r²SCAN run on trigonal Zn₂Au₂MgBa [P3̄m1], (101̄0) surface, 11.7 Å film finished: avg. NN distance r_NN = 2.756 Å, slab thickness d between the centres of the outermost atoms = 10.38 Å, shortest interatomic contact = 2.533 Å
LDA run on tetragonal Sn₂Rh [I4/mcm], Ni_Sn defect, 1 in 16 (remark: doubtful: it includes the strain energy of another functional's geometry) finished: energy of substitution = 1.70 eV
PET-MAD-S 1.6 (machine-learned potential) run on rhombohedral Bi₂HgRb₂Cs₂ [R3̄m] finished: volume = 55.5 Å^3/atom
r2SCAN+SOC run on trigonal TiTa₂Ba₃O₉ [P3̄m1], neutral Ti_Ta defect, 45-atom cell, from the pure elements finished: defect formation energy = -1.54 eV
r²SCAN run on orthorhombic Zn₃S₂Se [Cmc2₁] finished: theoretical minimum direct band gap = 2.344 eV
HSE run on wolframite-type MgMoO4 [P2/c], (001) surface, 7.3 Å film finished: EA = 4.21 eV
r2SCAN+D3(BJ)+SOC run on tetragonal Ta₂Si (ditantalum silicide) [I4/mcm] finished: D(E) averaged from about 0.4 eV below to about 0.4 eV above E_F = 0.489 states/eV per atom
r2SCAN+D3(BJ) run on monoclinic Cu₂Sb₂S₅ [C2/m], two-dimensional crystal, 1 layer finished: D(E) averaged from about 0.2 eV below to about 0.2 eV above E_F = 0.532 states/eV per atom
r²SCAN run on cubic Co₄FeNb [F4̄3m], neutral Nb_Fe defect, 24-atom cell finished: D(E) averaged from about 0.4 eV below to about 0.4 eV above E_F = 1.100 states/eV per atom, spin polarization P close to the Fermi level = -37.64 %, M_tot per cell = 29.62 Bohr magnetons, max. atomic spin moment m_s = 2.842 Bohr magnetons
SevenNet-0 (machine-learned potential) run on CaCuAs [P-6m2] finished: Voigt–Reuss–Hill shear modulus = 24.65 GPa, modulus of elasticity (Hill average) = 65.80 GPa, stiffness matrix element C11 = 133.7 GPa, stiffness matrix element C12 = 75.28 GPa, stiffness matrix element C13 = 35.17 GPa, stiffness matrix element C33 = 78.71 GPa
r²SCAN run on Zr2Ta2NbFe [C2/m] finished: D(E) averaged from about 0.4 eV below to about 0.4 eV above E_F = 0.799 states/eV per atom, E_mix (ref. Zr₂Nb₃Fe and Zr₂Ta₃Fe, both R3̄m) = 0.664 meV atom⁻¹
HSE run on monoclinic CrF₅ (chromium pentafluoride) [C2/c] (remark: doubtful) finished: theoretical largest energy gap near the Fermi level = 2.425 eV
LDA run on tetragonal Pt₃RhRu₄ [P4mm], (110) surface, 7.6 Å film finished: work function = 5.32 eV
LDA run on In5N3P2 [R3m], (11-20) surface, 3.7 Å film finished: theoretical bandgap = 1.30 eV
PET-OMat-S (machine-learned potential) run on Mg4Pd3In [P4/mmm] (remark: doubtful: it relaxed to a cell whose proportions differ from the given one's by over 8%) finished: Voigt–Reuss–Hill shear modulus = 26.53 GPa, modulus of elasticity (Hill average) = 71.25 GPa, stiffness matrix element C11 = 113.0 GPa, stiffness matrix element C12 = 46.18 GPa, stiffness matrix element C13 = 70.87 GPa, stiffness matrix element C33 = 80.42 GPa
GGA-PBEsol run on rhombohedral B₂CV₆ [R3̄] finished: D(E) averaged from about 0.4 eV below to about 0.4 eV above E_F = 0.772 states/eV per atom